DFT results

Crystal & System & Theory & Remark & Result \\
\hline
Ti on Se's site in free-standing monolayer 2H-MoSe2 & - & r2SCAN+rVV10 & a lower bound, as the guest's own compounds aren't counted; not checked against measurements & E^f[D^0] at the Mo-rich limit, with hcp Ti as the Ti reservoir 1.52 eV; E^f[D^0] at the Se-rich limit, with hcp Ti as the Ti reservoir 2.54 eV \\
wurtzite-type AlN with calcium substituted on 8.33% and hafnium on 8.33% of the cation sites & (0001)-oriented film at 0% biaxial strain, single Al$_{40}$Ca$_4$Hf$_4$N$_{48}$ special quasirandom structure & r2SCAN+rVV10 & - & average Bader charge of Al 2.49 e; average Bader charge of Ca 1.43 e; average Bader charge of Hf 2.33 e; average Bader charge of N -2.39 e \\
gaseous W(CO)2(N2) & name: dicarbonyl(dinitrogen)tungsten & ωB97M-V//ωB97X-D3(BJ) & - & W(6s) character of the attached electron's orbital at the anion's equilibrium geometry 47 %; W(5d) character of the attached electron's orbital at the anion's equilibrium geometry 8 %; C(2s) character of the attached electron's orbital at the anion's equilibrium geometry 7 %; C(2p) character of the attached electron's orbital at the anion's equilibrium geometry 6 %; share of the attached electron's orbital in the relaxed anion not accounted for by the isolated atoms' occupied shells 26 %; rms radius of the anion orbital holding the extra electron after geometry relaxation 2.1 Å \\
non-crystalline In–Ga–Zn oxide with [In]:[Ga]:[Zn] = 2:1:2 & In atom (with a share of the trapped electrons; neighbours O at 2.10, 2.12, 2.12 and 2.64 Å; nearest metal In at 2.88 Å; 3.46 Å from the defect) at an O vacancy holding one H (charge -1; as H on metal; the missing O was bonded to 2 In, 1 Ga and 1 Zn; nearest metals Zn at 1.9 Å, In at 2.0 Å, In at 2.5 Å, Ga at 2.6 Å and Zn at 3.2 Å) & r²SCAN & a learned potential made the glass; metals trap two of the electrons, and in HSE06 such forms are almost never as stable as charge +1 & sphere-projected s population difference for the same atom (defective minus defect-free) 0.12 \\
germanium (Ge) & Ta$_{Ge}$ defect, spin magnetic moments of 1 and 2 μB in charge states 0 and -1, respectively & r²SCAN & such values missed their lab check & lattice relaxation energy in charge state 0, starting from the relaxed structure of charge state -1 0.03 eV; mean number of phonons emitted (Huang–Rhys factor) on relaxing in charge state 0 from the charge -1 geometry 1.9; energy of the effective phonon mode at charge 0, 1D configuration coordinate for the 0/-1 transition 15 meV; lattice relaxation energy in charge state -1, starting from the relaxed structure of charge state 0 0.03 eV; mean number of phonons emitted (Huang–Rhys factor) on relaxing in charge state -1 from the charge 0 geometry 1.9; energy of the effective phonon mode at charge -1, 1D configuration coordinate for the 0/-1 transition 15 meV \\
the fourth transition state in the aqueous cleavage of the Si-O bond of SiF2-O in the ring SiF2O(SiH2O)4 (a cluster model of SiO2) by water & 3 further explicit waters, in pure water, associative path; at this point: Si-O breaks & ωB97M-V/SMD//B3LYP-D4 & - & Si-O Wiberg bond order (bond to the leaving group) 0.24; IAO charge on the central Si atom 1.99 e; IAO charge q(O) of the leaving atom -0.86 e \\
C$_2$H$_4$/NbSi$_2$(10-12) (Si-terminated) & - & rev-vdW-DF2 & - & smallest bond length between C of the adsorbate and Si of the surface 1.94 Å; longest carbon-hydrogen bond length in the adsorbate 1.13 Å; C–C bond length in the adsorbate 1.56 Å \\
bare molybdenum(110) & reaction [O]* + MoO2Cl2 → Cl* + [O]MoO2Cl* at a full inhibitor layer of butanoic acid (bound by nPrCOOH → C4H7O* + O* + ½ H2; 3.9 per nm²), supercell area of 1.54 nm² & rev-vdW-DF2//r2SCAN+rVV10 & not checked against measurements & E$_{TS}$ relative to the separated reactants -0.27 eV; activation energy from the adsorbed state 0.62 eV; final-state energy with products adsorbed, relative to reactants at infinite separation -1.47 eV; overall reaction energy, separated reactants to separated products 3.25 eV \\